DFT results

| crystal | space group | system | method | result | lab value |
|---|---|---|---|---|---|
| MgH2OCl2 | Pnma | - | HSE06 hybrid DFT | heat of formation -1.58 eV/atom | formation enthalpy -231.15 kcal/mol |
| arsenopyrite-type IrN2 | - | Be_N (site 1 of 2), 1 in every 24 substituted | HSE06 hybrid DFT | substitution energy E_sub 1.95 eV | - |
| PdCoSn4 | P4/mmm | - | r2SCAN meta-GGA | DOS within ~0.4 eV of EF 0.359 states/eV per atom | - |
| Mg2Pt3Al(010) slab | Cmmm | 18.5 Å slab | DFT (PBEsol) | specific surface energy 1.79 J m⁻² | - |
| IrCo2Ni | P-6m2 | (11-20) surface, 5.2 Å film | PBEsol+DMFT | largest long-lived d-shell local moment in the paramagnetic state 1.638 μ_B; highest instantaneous on-site magnetic moment of the d electrons 1.908 μ_B; quasiparticle mass renormalisation 4.439 | - |
| SnPtS4 | P2/m | - | DD-RSH-CAM | calculated band gap Eg 1.75 eV | - |
| ScTaO4 | P21 | N substituting for O (site 4 of 4), 12.5% N | rSCAN | calculated E_LUMO − E_HOMO 1.434 eV | - |
| SrZrPI(11-20) slab | R3m | 8.1 Å slab | DFT-LDA | CBM depth below vacuum 2.66 eV | - |